First-principles data

Mg2AuAg [Fm-3m, No. 225] | MS0 | DOS near EF (about ±0.4 eV): 0.267 states/eV per atom
ZrTiSe4 [P2/m, No. 10], bismuth substitutional on selenium (BiSe) (next to 2 Ti and 1 Zr), 25% Bi-doped | r2SCAN+D3(BJ)+SOC | DOS near EF (about ±0.4 eV): 0.515 states/eV per atom